Calculated properties

According to ωB97M-V/SMD//B3LYP-D4 with 12 explicit outer waters, [Cu(CH5N)(H2O)5]²⁺ dissolved in water (octahedral, doublet, ligand bound by 1 amine N; ligand, in any protonation state: methylamine) has a total intrinsic atomic orbital charge on the outer waters of 0.48 e. At the ωB97M-V/SMD//B3LYP-D4 with 12 explicit outer waters level, aqueous [MnF3(H2O)3] (octahedral, quintet) shows a total intrinsic atomic orbital charge on the outer waters of 0.15 e. At the ωB97M-V/SMD//B3LYP-D4 with 12 explicit outer waters level, aqueous [Fe(C3H4N2)(H2O)5]³⁺ (octahedral, sextet, ligand bound by 1 ring N, protonated at ring N; ligand, in any protonation state: pyrazole) shows a total intrinsic atomic orbital charge on the outer waters of 0.84 e. At the ωB97M-V/SMD//B3LYP-D4 with 12 explicit outer waters level, [CeCl2(OH)(H2O)5] dissolved in water (dodecahedral, doublet) shows a total intrinsic atomic orbital charge on the outer waters of -0.06 e. At the ωB97M-V/SMD//B3LYP-D4 with 12 explicit outer waters level, [ZrF(OH)4(H2O)]- in aqueous media (S = 0 state in an octahedral environment) shows a total intrinsic atomic orbital charge on the outer waters of -0.27 e. At the ωB97M-V/SMD//B3LYP-D4 with 12 explicit outer waters level, aqueous [TiO(CH4N2O)(OH)2(H2O)2] (octahedral, singlet, ligand bound by 1 carbonyl O; ligand, in any protonation state: urea) shows a total intrinsic atomic orbital charge on the outer waters of -0.08 e. According to ωB97M-V/SMD//B3LYP-D4 with 12 explicit outer waters, [FeCl2(OH)(H2O)2] dissolved in water (trigonal bipyramidal, sextet) has a total intrinsic atomic orbital charge on the outer waters of 0.23 e. At the ωB97M-V/SMD//B3LYP-D4 with 12 explicit outer waters level, [Ta(SO4)(OH)3(H2O)2] dissolved in water (octahedral, singlet, ligand bound by 1 sulfuryl O; ligand, in any protonation state: sulfate) shows a total intrinsic atomic orbital charge on the outer waters of 0.17 e. According to ωB97M-V/SMD//B3LYP-D4 with 12 explicit outer waters, aqueous [Ce(OH)(H2O)8]²⁺ (capped square antiprismatic, doublet) has a total intrinsic atomic orbital charge on the outer waters of 0.39 e. According to ωB97M-V/SMD//B3LYP-D4 with 12 explicit outer waters, [GeF5(H2O)]- in aqueous media (S = 0 state in an octahedral environment) has a total intrinsic atomic orbital charge on the outer waters of 0.03 e. At the ωB97M-V/SMD//B3LYP-D4 with 12 explicit outer waters level, aqueous [Ru(C3H6NO2)(H2O)4]²⁺ (octahedral, doublet, ligand bound by 1 amine N and 1 carboxyl O; ligand, in any protonation state: L-alaninate) shows a total intrinsic atomic orbital charge on the outer waters of 0.61 e. At the ωB97M-V/SMD//B3LYP-D4 with 12 explicit outer waters level, [PtCl3(OH)(H2O)2] dissolved in water (S = 0 state in an octahedral environment) shows a total intrinsic atomic orbital charge on the outer waters of 0.28 e. According to ωB97M-V/SMD//B3LYP-D4 with 12 explicit outer waters, [Ti(C5H8NO2)(OH)3(H2O)] dissolved in water (octahedral, singlet, ligand bound by 1 amine N and 1 carboxyl O; ligand, in any protonation state: L-prolinate) has a total intrinsic atomic orbital charge on the outer waters of -0.05 e. According to ωB97M-V/SMD//B3LYP-D4 with 12 explicit outer waters, [As(HO2)3(OH)3]- in aqueous media (octahedral, singlet, ligand bound by 3 O, protonated at O ×3; ligand, in any protonation state: peroxide) has a total intrinsic atomic orbital charge on the outer waters of -0.17 e. According to ωB97M-V/SMD//B3LYP-D4 with 12 explicit outer waters, aqueous [La(C6H5O7)(H2O)6] (tricapped trigonal prismatic, singlet, ligand bound by 3 carboxyl O, protonated at alcohol O; ligand, in any protonation state: citrate) has a total intrinsic atomic orbital charge on the outer waters of -0.06 e. At the ωB97M-V/SMD//B3LYP-D4 with 12 explicit outer waters level, [Cu(C7H5O2)(H2O)] dissolved in water (linear, singlet, ligand bound by 1 carboxyl O; ligand, in any protonation state: benzoate) shows a total intrinsic atomic orbital charge on the outer waters of 0.01 e.